SevenNet-0 (machine-learned potential) predicts that NaLi2InF6 (R3) has an atomic volume of 12.4 A^3/atom.
PBEsol0 predicts that ordered In0.25Al0.75P0.5As0.5 (R3m, rhombohedral) has an atomic volume of 22.4 A^3/atom.